[DD-RSH-CAM] high-temperature lanthanum borate, chlorine dopant on an oxygen site (Cl_{O}), Wyckoff position 2e at (0.83, 0.25, 0.88): charge-state transition level (+1/0) referenced to the VBM = 5.79 eV, charge-state transition level (+1/0) under the CBM = 2.32 eV, charge-state transition level (0/−1) referenced to the VBM = 5.94 eV, charge-state transition level (0/−1) under the CBM = 2.17 eV
[r2SCAN+rVV10] hexagonal Tb₅Sb₃ in P6₃/mcm, #193, (0001) surface, half a plane of Tb termination above Tb₃Sb₃: E_vac − EF = 2.79 eV
[r2SCAN+rVV10 with HSE06 band edges] orthorhombic Sr₂TbAlSe₅ in Cmc2₁, #36, antisite strontium on the terbium sublattice (Sr_{Tb}), growth conditions giving the lowest defect formation energy (remark: further charges may be stable): formation energy E_f of the defect with charge +1 for a Fermi level at the top of the valence band = 1.85 eV, formation energy E_f of the defect with charge 0 for a Fermi level at the top of the valence band = 1.33 eV, formation energy E_f of the defect with charge -1 for a Fermi level at the top of the valence band = 1.71 eV
[r2SCAN+U] GaCr(BO3)2 in R-3, (10-14) surface, ending in 2 O over GaCrB2O2, from the bulk band edges: VBM depth below vacuum = 7.45 eV
[r2SCAN with HSE06 band edges] kappa-aluminum oxide, oxygen vacancy (V_{O}), under growth conditions most conducive to the defect, on the 4a site at (0.02, 0.17, 0.14): formation energy E_f of the defect with charge +2 for a Fermi level at the top of the valence band = -5.16 eV, formation energy E_f of the defect with charge +1 for a Fermi level at the top of the valence band = -2.10 eV, formation energy E_f of the defect with charge 0 for a Fermi level at the top of the valence band = 1.29 eV, formation energy E_f of the defect with charge -1 for a Fermi level at the top of the valence band = 7.89 eV, formation energy E_f of the defect with charge -2 for a Fermi level at the top of the valence band = 15.10 eV
[r2SCAN] monoclinic Cu₂CdSiTeSe₃ in Cm, #8, (1 1 -1) surface, half a plane of Cd termination above Se, from the bulk band edges: VBM depth below vacuum = 5.04 eV
[r2SCAN] rhombohedral Li₃Ga₂ in R-3m, #166, (01-12) surface, half a plane of Li termination above Li and Ga: E_vac − EF = 2.97 eV
[r2SCAN] delafossite AgAlO2 in R-3m, (01-15) surface, ending in half a plane of Ag over O, from the bulk band edges: VBM depth below vacuum = 4.68 eV
[r2SCAN] orthorhombic Sc₄ZrN₅ in Immm, #71, (0 1 1) surface, half a plane of Sc termination above N, Sc, N, Sc, N and Sc: E_vac − EF = 1.67 eV
[r2SCAN on a learned potential's paths] cubic InAl₃P₄ in P-43m, #215, Alᵢ diffusion, ion charge: 3, path: the easiest: migration energy = 1.74 eV
[r2SCAN with HSE06 band edges] orthorhombic Ca₅Al₂P₆ in Pbam, #55, hydrogen interstitial (Hᵢ), growth conditions giving the lowest defect formation energy (remark: further charges may be stable): formation energy E_f of the defect with charge +1 for a Fermi level at the top of the valence band = 0.81 eV, formation energy E_f of the defect with charge -1 for a Fermi level at the top of the valence band = 1.99 eV
[r2SCAN] cubic Mo₃Al₂C in P4₁32, #213, (1 0 0) surface, Mo termination above Al: surface energy γ = 2.50 J m⁻²